{"formula": "Li2MgIr", "sg": "P-43m", "xc": "r2SCAN", "shear modulus [GPa]": 31, "Young's modulus [GPa]": 80}
{"formula": "ZnGa3ON3", "sg": "Pmn2_1", "xc": "r2SCAN", "shear modulus [GPa]": 93, "Young's modulus [GPa]": 238}
{"formula": "Sr24Hf5ZrO36", "sg": "P-3", "xc": "r2SCAN", "shear modulus [GPa]": 52, "Young's modulus [GPa]": 131}
{"formula": "YCu4Zn2", "sg": "I4/mmm", "xc": "PBEsol", "shear modulus [GPa]": 43, "Young's modulus [GPa]": 116}